First-principles data

gaseous c-Si5H10, name: cyclopentasilane by ωB97M-V without VV10//ωB97X-D3(BJ) => μ 0.10 D, mean static electronic polarizability ⟨α⟩ 22.3 Å3
unsupported 6-cation-layer slab model of the (11-20) surface of α-Al2O3 (corundum, R-3c), indexing cell 4.8 Å × 4.8 Å × 13.0 Å, HCl uptake of 2 per 36 Å² per side by one-shot HSE06 on r2SCAN+rVV10 orbitals and geometries (remark: not checked against measurements; sensitive to the arrangement of H; the k-mesh can miss a band edge) => electron affinity E_vac − EC (bulk EC, avg. of both faces) 1.56 eV
the reaction MoI* → Mo* + I* on Mo(111) by r2SCAN+rVV10//rev-vdW-DF2 (remark: this method puts whole depositions too far uphill) => ΔEr (each adsorbed species calculated separately) -0.10 eV
amorphous multicomponent oxide with In, Ga and Zn cations in a mole ratio of 1:3:6, O atom (bonded to 1 In and 2 Zn at 1.89 to 2.10 Å), non-defective cell, melt-quench realization 3 by LAK on r2SCAN geometries (remark: such values missed their lab check; a learned potential made the glass) => C_Q(¹⁷O) 2.36 MHz
Ge–Ge bond scission in the Ge model cluster GeH2(OH)–GeH3 by F⁻(aq), 1 M etchant, 3 more waters treated explicitly, associative channel by ωB97M-V/SMD//B3LYP-D4 (remark: this method missed its lab check) => Gibbs free energy change from the separated reactants to the product complex at 25 °C 37.8 kJ/mol
the reaction CH3C(CH3)O* + O* → CH3C(CH2)O* + OH* on Ru(0001) by r2SCAN+rVV10//rev-vdW-DF2 (remark: the same calculation in rev-vdW-DF2 missed its lab check; the barrier may be too low, as DFT didn't follow the whole path) => activation energy Ea (reference: reactants adsorbed separately) 1.04 eV
N on O's site in amorphous Ga-Zn oxide (Ga:Zn = 5:1), at an O site originally bonded to Ga at 1.84 Å, Ga at 1.86 Å, Zn at 2.03 Å, Fermi level at the conduction band minimum, against ½N2 and ½O2 by HSE06 (remark: a learned potential made the glass; not checked against measurements, and a related check on crystals missed; a single hole may be bound too weakly; one site in one model) => charged-state formation energy (q = 0) 4.58 eV
gaseous tetrakis(dimethylamido)zirconium (Zr(NMe2)4), Zr atom (bonded to 4 N), gas phase, single molecule by RPBE ΔSCF on r2SCAN+rVV10 geometries (remark: its lab check passed, but lacked some of these elements; its calibration, in a metal, may not carry over; less sure for a transition metal in a compound) => Zr 3d5/2 binding energy (referenced to the vacuum level, calibrated to one measured line) 185.03 eV